Calculations on Cd2HgS2Te (P3m1) with HSE06 yield a calculated widest gap in the density of states around E$_{F}$ of 0.219 eV and a calculated ε(lowest unoccupied) − ε(highest occupied) of 0.219 eV.

With HSE03, we obtain for a neutral As vacancy (site 3 of 3) in Al6PAs3Sb2 (Cm) (36-atom cell) a calculated widest gap in the density of states around E$_{F}$ of 0.462 eV and a calculated ε(lowest unoccupied) − ε(highest occupied) of 0.000 eV.

Calculations on a Mn-on-Zn substitution (site 4 of 4) in CdZn$_{2}$O$_{3}$ (No. 8) (x_Mn = 25%) with HSE06 yield a calculated widest gap in the density of states around E$_{F}$ of 0.394 eV, a calculated ε(lowest unoccupied) − ε(highest occupied) of 0.394 eV, a total magnetic moment per cell of 4.999 Bohr magnetons and a maximum local spin moment of 4.491 Bohr magnetons.

Calculations on Li$_{2}$BiNbO$_{6}$ (No. 148) with PBEsol (remark: doubtful: the result may have an error that comes from the set-up or the analysis) yield a calculated widest gap in the density of states around E$_{F}$ of 1.237 eV.

With PBE, we obtain for Cd$_{2}$SSe (No. 156) a calculated widest gap in the density of states around E$_{F}$ of 0.699 eV and a calculated ε(lowest unoccupied) − ε(highest occupied) of 0.699 eV.

With r²SCAN, we obtain for the neutral Cl vacancy in CsRbFCl (No. 99) (32-atom supercell) a calculated widest gap in the density of states around E$_{F}$ of 4.294 eV and a calculated ε(lowest unoccupied) − ε(highest occupied) of 0.553 eV.

Calculations on a nanosheet of GeTe (germanium telluride) with HSE06 yield a calculated widest gap in the density of states around E$_{F}$ of 1.015 eV and a calculated ε(lowest unoccupied) − ε(highest occupied) of 1.015 eV.

With PBEsol, we obtain for a N-on-O substitution (site 1 of 2) in BaZrO$_{3}$ (barium zirconate) (No. 140) (1 of 18 replaced) a calculated widest gap in the density of states around E$_{F}$ of 2.129 eV and a calculated ε(lowest unoccupied) − ε(highest occupied) of 0.000 eV. In the lab, undoped BaZrO3 (cubic perovskite, Pm-3m) shows a band gap of 5.3 eV.

With PBEsol, we obtain for HfTi$_{3}$O$_{8}$ (No. 21) a calculated widest gap in the density of states around E$_{F}$ of 2.248 eV and a calculated ε(lowest unoccupied) − ε(highest occupied) of 2.248 eV.

With r²SCAN, we obtain for the neutral Cd vacancy (site 6 of 6) in Cd$_{3}$SSe$_{2}$ (No. 8) (36-atom supercell) (remark: doubtful: the moment doesn't fit the electron count, so bands are partly filled on this k-mesh) a calculated widest gap in the density of states around E$_{F}$ of 1.259 eV and a calculated ε(lowest unoccupied) − ε(highest occupied) of 0.000 eV.

With r²SCAN0, we obtain for a neutral P vacancy (next to 3 Al and 1 In) in InAl2P3 (Imm2) (30-atom cell) a calculated widest gap in the density of states around E$_{F}$ of 1.326 eV and a calculated ε(lowest unoccupied) − ε(highest occupied) of 0.000 eV.

With PBE, we obtain for a N-on-O substitution (4-fold site) in Zn$_{2}$SnGeO$_{6}$ (No. 146) (1 of 24 replaced) a calculated widest gap in the density of states around E$_{F}$ of 0.791 eV and a calculated ε(lowest unoccupied) − ε(highest occupied) of 0.791 eV.

Calculations on AlGaN$_{2}$ (No. 156) with HSE06@PBE yield a calculated widest gap in the density of states around E$_{F}$ of 4.406 eV and a calculated ε(lowest unoccupied) − ε(highest occupied) of 4.406 eV.

Calculations on SnSi$_{5}$C$_{6}$ (No. 156) with HSE06 yield a calculated widest gap in the density of states around E$_{F}$ of 1.762 eV and a calculated ε(lowest unoccupied) − ε(highest occupied) of 1.762 eV.

With rSCAN, we obtain for the neutral Te vacancy (site 1 of 5) in Ge$_{6}$SeTe$_{5}$ (No. 8) (36-atom supercell) a calculated widest gap in the density of states around E$_{F}$ of 0.271 eV and a calculated ε(lowest unoccupied) − ε(highest occupied) of 0.271 eV.

Calculations on a Bi-on-Ge substitution (site 1 of 5) in Ge$_{5}$SiN$_{8}$ (No. 6) (1 of 10 replaced) with B3LYP (remark: doubtful: a missing or small moment may come from starting with too little spin, or none) yield a calculated widest gap in the density of states around E$_{F}$ of 1.523 eV, a total magnetic moment per cell of 0.000 Bohr magnetons and a maximum local spin moment of 0.000 Bohr magnetons.